Calculated properties

1. Fe₁₃Ge₃ (space group Pm3̄m): hybrid DFT (HSE06) density of states within about 0.4 eV of the Fermi level 0.338 states/eV per atom, spin polarisation near the Fermi level -31.35 %, largest spin moment on one atom 3.116 μB
2. Mg₂Pt₃Al (space group Cmmm), Cd_Mg center (site 3 of 3), 1 of 12 replaced: BEEF-vdW density of states within about 0.4 eV of the Fermi level 0.284 states/eV per atom
3. Sc2SbS (space group R3m): DFT (r2SCAN) density of states within about 0.4 eV of the Fermi level 0.551 states/eV per atom
4. Y₃Pd₃Zn₂Cd (space group Amm2): hybrid DFT (HSE06) density of states within about 0.4 eV of the Fermi level 0.536 states/eV per atom
5. MoN (space group P6₃/mmc), neutral Va_Mo center (site 2 of 2), 32-atom supercell: DFT (r2SCAN) density of states within about 0.4 eV of the Fermi level 0.383 states/eV per atom
6. PbRu2TiO6 (space group R3), Bi substituting for Pb, 1 in 4: r²SCAN+rVV10 density of states within about 0.4 eV of the Fermi level 0.388 states/eV per atom, spin polarisation near the Fermi level -71.37 %, net spin moment of the cell 7 μB, largest spin moment on one atom 0.726 μB
7. VWBC (space group Pm): rMS-RPBEl density of states within about 0.4 eV of the Fermi level 0.474 states/eV per atom
8. VMoMnFeAl (space group R3m), neutral vanadium on the Al site, 35-atom supercell: DFT-PBEsol density of states within about 0.4 eV of the Fermi level 0.724 states/eV per atom
9. IrAl₃ (space group P6₃/mmc), Hf_Ir center, 25% Hf doping: DFT-PBEsol density of states within about 0.4 eV of the Fermi level 0.295 states/eV per atom
10. In₃S₄ (space group I4₁/amd), Ni_In center (6-fold site), 1 of 12 replaced: N12 density of states within about 0.4 eV of the Fermi level 0.176 states/eV per atom, spin polarisation near the Fermi level -3.34 %
11. Hf₆RuGa₂ (space group P6̄2m), neutral Va_Ga center, 27-atom supercell: mBEEF density of states within about 0.4 eV of the Fermi level 0.998 states/eV per atom
12. RuNiGaAl (space group Pmmm), neutral Va_Ga center, 32-atom supercell: DFT-PBEsol density of states within about 0.4 eV of the Fermi level 0.276 states/eV per atom